{"formula": "Mo(C2H5)F2* → MoF2* + C2H5* on Mo(110)", "xc": "r2SCAN+rVV10//rev-vdW-DF2", "remark": "the same calculation in rev-vdW-DF2 missed its lab check", "activation barrier from the adsorbed reactant [eV]": 0.35}